Within r2SCAN, a Ga atom (bonded to 4 O; 3.83 Å from the defect) at an O vacancy with one H 2.4 Å away (charge -1; as H on metal; the missing O was bonded to 3 Ga; the metals nearest to the vacant site are Ga at 1.5 Å, Ga at 1.7 Å, Ga at 2.1 Å, Ga at 3.1 Å and Zn at 3.4 Å) in amorphous gallium-zinc oxide (5:1 Ga:Zn) (remark: not checked against measurements; a learned potential made the glass; metals trap two of the electrons; without the cell's charged background, about 0.2 eV higher per unit of positive charge; with the core hole its sign may differ) is found to have an initial-state Ga 1s core-level shift (CLS) from the mean Ga binding energy in the defect-free film of -0.05 eV and a Ga 1s BE shift (initial state only, same atom, defective minus pristine) of -0.03 eV.

A Ga atom (bonded to 4 O; 2.89 Å from the defect) at interstitial H (charge -1; as a hydroxyl; nearest metals Ga at 2.4 Å, In at 2.6 Å, Ga at 2.7 Å, Ga at 2.9 Å and Ga at 2.9 Å) in amorphous In-Ga oxide (In:Ga = 1:5) was studied in r2SCAN (remark: not checked against measurements; a learned potential made the glass; metals trap two of the electrons, and in HSE06 such forms are almost never as stable as charge +1; without the cell's charged background, about 0.2 eV higher per unit of positive charge; with the core hole its sign may differ), where its initial-state Ga 1s core-level shift (CLS) from the mean Ga binding energy in the defect-free film equals 0.02 eV and its Ga 1s BE shift (initial state only, same atom, defective minus pristine) equals 0.24 eV.

A Ga atom (bonded to 4 O; 2.80 Å from the defect) at interstitial H (charge +1; as a hydroxyl; nearest metals Zn at 2.4 Å, Ga at 2.5 Å, Ga at 2.8 Å, Ga at 2.8 Å and Ga at 2.9 Å) in amorphous gallium-zinc oxide (2:1 Ga:Zn) was studied in r2SCAN (remark: not checked against measurements; a learned potential made the glass; includes a lasting rearrangement of the glass; without the cell's charged background, about 0.2 eV higher per unit of positive charge; with the core hole its sign may differ), where its initial-state Ga 1s core-level shift (CLS) from the mean Ga binding energy in the defect-free film equals -0.11 eV and its Ga 1s BE shift (initial state only, same atom, defective minus pristine) equals 0.10 eV.

Within r2SCAN, a Ga atom (bonded to 4 O; 2.87 Å from the defect) at an O vacancy holding one H (charge -1; as H on metal; the missing O was bonded to 3 Ga; nearest metals Ga at 1.6 Å, In at 2.2 Å, Ga at 2.3 Å, Ga at 2.9 Å and Ga at 3.4 Å) in amorphous indium-gallium oxide (1:2 In:Ga) (remark: not checked against measurements; a learned potential made the glass; metals trap two of the electrons, and in HSE06 such forms are almost never as stable as charge +1; without the cell's charged background, about 0.2 eV higher per unit of positive charge; with the core hole its sign may differ) is found to have an initial-state Ga 1s core-level shift (CLS) from the mean Ga binding energy in the defect-free film of 0.05 eV and a Ga 1s BE shift (initial state only, same atom, defective minus pristine) of -0.09 eV.

A Ga atom (bonded to 4 O; 3.49 Å from the defect) at interstitial H (charge -1; as H on metal; nearest metals Zn at 1.7 Å, Zn at 1.8 Å, Ga at 3.0 Å, Ga at 3.1 Å and Ga at 3.1 Å) in amorphous gallium-zinc oxide (1:1 Ga:Zn) was studied in r2SCAN (remark: not checked against measurements; a learned potential made the glass; usually not the lowest form at this charge; without the cell's charged background, about 0.2 eV higher per unit of positive charge; with the core hole its sign may differ), where its initial-state Ga 1s core-level shift (CLS) from the mean Ga binding energy in the defect-free film equals 0.03 eV and its Ga 1s BE shift (initial state only, same atom, defective minus pristine) equals -0.08 eV.

A Ga atom (neighbours O at 1.83, 1.89 and 1.90 Å; H at 1.53 Å; nearest metal Ga at 2.88 Å; 1.53 Å from the defect) at interstitial H (charge -1; as H on metal; nearest metals Ga at 1.5 Å, In at 2.5 Å, Ga at 2.6 Å, Ga at 3.1 Å and In at 3.4 Å) in amorphous indium-gallium oxide (2:1 In:Ga) was studied in r2SCAN (remark: not checked against measurements; a learned potential made the glass; usually not the lowest form at this charge; includes a lasting rearrangement of the glass; without the cell's charged background, about 0.2 eV higher per unit of positive charge; with the core hole its sign may differ), where its initial-state Ga 1s core-level shift (CLS) from the mean Ga binding energy in the defect-free film equals 0.10 eV and its Ga 1s BE shift (initial state only, same atom, defective minus pristine) equals 0.20 eV.

A Ga atom (bonded to 4 O; 3.55 Å from the defect) at interstitial H (charge -1; as a hydroxyl; nearest metals Ga at 2.4 Å, Zn at 2.6 Å, In at 3.0 Å, Ga at 3.1 Å and Ga at 3.5 Å) in amorphous multicomponent oxide with In, Ga and Zn cations in a mole ratio of 1:2:1 was studied in r2SCAN (remark: not checked against measurements; a learned potential made the glass; it may ionize in a larger cell; metals trap two of the electrons, and in HSE06 such forms are almost never as stable as charge +1; without the cell's charged background, about 0.2 eV higher per unit of positive charge; with the core hole its sign may differ), where its initial-state Ga 1s core-level shift (CLS) from the mean Ga binding energy in the defect-free film equals -0.14 eV and its Ga 1s BE shift (initial state only, same atom, defective minus pristine) equals 0.08 eV.